Within DFT-r2SCAN, ReTa$_3$ [Fm-3m] is found to have a density of 17.90 g/cm³, a formation energy ΔE$_{cp}$ relative to the most competing phases of 59 meV atom⁻¹, a cohesive energy of the solid of 8.10 eV per atom and a Fermi-level density of states of 0.74 per eV per atom.
klockmannite CuSe [P6$_3$/mmc] was studied in DFT-r2SCAN, where its E$_{form}$ equals -0.2 eV per atom. When it is measured, the formation enthalpy is -39.5 kJ/mol (α, 298.15 K, direct synthesis calorimetry).
Within r²SCAN+rVV10, NbCs$_2$SeBr$_5$ [I4mm] is found to have a V/N of 34 Å3/atom.
SnCo$_3$Si$_2$ [P1] was studied in DFT-r2SCAN, where its maximum local magnetic moment equals 0.55 Bohr magnetons, its μ$_{0M}$ equals 0.02 T and its magnitude of the spin polarisation P at the Fermi energy equals 10 %.
Within r²SCAN+rVV10, PtBa$_{12}$Na$_{15}$As$_{16}$ [Cm] is found to have a net magnetic moment μ of 0.0 μ_B/atom.
Ti$_3$Cd$_2$O$_8$ [P6$_3$mc] was studied in DFT-r2SCAN, where its V/N equals 12 Å3/atom.
Within DFT-HSE06, InCa$_2$AsN$_4$ [P2$_1$] is found to have a net magnetic moment μ of 0.0 μ_B/atom.
zinc-blende InN was studied in DFT-r2SCAN, where its density equals 6.85 g/cm³, its formation energy ΔE$_{cp}$ relative to the most competing phases equals 13 meV atom⁻¹, its cohesive energy of the solid equals 3.68 eV per atom and its Fermi-level density of states equals 0.00 per eV per atom. Measurements on InN (F-43m) find a density of 6.97 g/cm³ (cubic, X-ray). Measurements on InN (P63mc) find a cohesive energy of 3.86 eV per atom (heats of formation).
Within DFT-r2SCAN, the (110) surface plane of In$_3$AuO$_6$ [P-1] is found to have a γ$_{surf}$ of 0.8 J/m^2.
SrPd3Ga2 [P6/mmm] was studied in r²SCAN with the RPA's correction, where its average vacancy-set energy with RPA correction equals 1.40 eV.
Au$_7$Ag$_6$ [C2/m] (no spin) was studied in r²SCAN+rVV10, where its E$_{form}$ equals 0.0 eV per atom.
Within DFT-r2SCAN, SrAg2In3 [C2/m] is found to have an E$_{form}$ of -0.3 eV per atom.
The (201) surface plane of Al$_2$Pd$_2$La [P4/nmm] was studied in r²SCAN+rVV10, where its E$_{vac}$ − E$_F$ equals 3.6 eV.
Within r²SCAN+rVV10, padmaite (PdBiSe) is found to have a V/N of 22 Å3/atom.
Within r²SCAN, Reuss's bound at 300 K, Zr$_5$N$_6$ [C2/m] is found to have a r2SCAN-calculated K$_{Reuss}$ at room temperature of 210.2 GPa.
Bi$_2$Sc$_3$S [Immm] was studied in DFT-PBEsol, where its G equals 39 GPa and its Young's modulus equals 99 GPa.
TaMg$_{15}$Si$_{16}$O$_{48}$ [Cm] was studied in DFT-r2SCAN, where its compression modulus equals 223 GPa.
Within DFT-r2SCAN, CsBe$_4$B$_3$O$_9$ [Pnma] is found to have a compression modulus of 83 GPa.
ZnMnO(AsO4) [Pnma] was studied in r²SCAN+U (on a learned potential's structures, which DFT didn't relax again where its forces were small, with any size correction from that potential's own relaxations), where its diffusion barrier of interstitial hydrogen along the most favourable path equals 1.009 eV.
BiNdBa$_2$O$_6$ [C2/m] was studied in DFT-HSE06 (remark: 4f levels left out), where its calculated minimum direct energy gap equals 3.64 eV.
Ta2VB2 [P4/mbm] was studied in DFT-r2SCAN, where its density equals 12.41 g/cm³, its cohesive energy of the solid equals 7.41 eV per atom and its Fermi-level density of states equals 0.287 per eV per atom.
Within r²SCAN+rVV10, beta-Mg$_2$P$_2$O$_7$ [C2/m] is found to have a density of 3.18 g/cm³, a formation energy ΔE$_{cp}$ relative to the most competing phases of -24 meV atom⁻¹ and a cohesive energy of the solid of 5.60 eV per atom. As measured, Mg2P2O7 (monoclinic, P21/c) has a density of 3.06 g/cm³.
Al$_3$BN$_4$ [P1] (no spin) was studied in DFT-r2SCAN, where its V/N equals 10 Å3/atom.
Within DFT-r2SCAN, the (211) surface plane of CuCoZr$_4$ [I422] is found to have a γ$_{surf}$ of 1.7 J/m^2.
Within DFT-HSE06, GaCuTeS [Cc] is found to have a calculated band gap E$_g$ of 1.7 eV.
Interstitial O in Dy2FeN3 [Immm] was studied in DFT-r2SCAN (remark: 4f moments left out), where its O–host binding energy for a single guest atom equals 1.09 eV, its volume occupied by a single inserted O atom equals 6.4 Å3 and its Δμ$_{tot}$ of the cell upon incorporation of a single O atom equals 0.00 Bohr magnetons.
CoZr$_3$ [Cmcm] was studied in DFT-r2SCAN, where its calculated band gap E$_g$ equals 0.0 eV.
Sn$_4$SI$_6$ [C2/m] was studied in r²SCAN+rVV10, where its G equals 10 GPa and its Young's modulus equals 26 GPa.
InLiS$_2$ [R-3m] was studied in G₀W₀@r²SCAN (with r²SCAN's spin-orbit coupling added), where its calculated minimum direct band gap (G0W0+SOC) equals 3.24 eV and its lowest direct bandgap relative to the fundamental bandgap (one-shot GW with spin-orbit interaction) equals 0.20 eV.
Within r²SCAN, against HSE06's band edges, tantalum replacing silicon in 4H-SiC [P6$_3$mc] is found to have a donor depth below E$_c$ of 0.80 eV and a min(E$_T$ − E$_V$, E$_C$ − E$_T$) for the deepest defect level of 0.80 eV.
Zn$_8$Ge$_4$Si$_4$SbP$_{15}$ [P1] was studied in r²SCANh, where its net magnetic moment μ equals 0.0 μ_B/atom.
The (111) surface of Zr2Ru5SiB2 [P4/mbm] was studied in DFT-r2SCAN, where its E$_{vac}$ − E$_F$ equals 4.0 eV.